Q: What does r2SCAN+rVV10 give for the reaction F* + HfCl4 → Cl* + HfFCl3 at a full inhibitor layer of aniline (bound by aniline → aniline*; 3.3 per nm²), less one molecule per cell, on amorphous HfO₂ with a surface F density of 6.7 nm⁻² (supercell area of 1.19 nm²) (remark: one patch of a glass that a learned potential made; the slab has a lower form)?
A: The reacting Hf-F distance at the transition state (shorter of two) is 2.27 Å, the reacting Hf-F distance at the transition state (longer of two) is 2.33 Å, the reacting Cl-Hf distance at the transition state (shorter of two) is 2.51 Å and the reacting Cl-Hf distance at the transition state (longer of two) is 3.01 Å.